Computed values

Compound, Space group, System, Functional, Result
RbTbSe2, R-3m, -, r2SCAN+rVV10, mean onsite force constant of the rubidium atoms 37 N/m; mean onsite force constant of the terbium atoms 117 N/m; mean onsite force constant of the selenium atoms 88 N/m
rhombohedral In2MgO6Ti, R3, absolute temperature 300 K, r2SCAN, 100 × F_cubic/F_harmonic at classical thermal displacements 15; four-phonon scattering as a percentage of all scattering of heat-carrying phonons 5; percent of lattice heat conduction due to interband phonon tunneling 4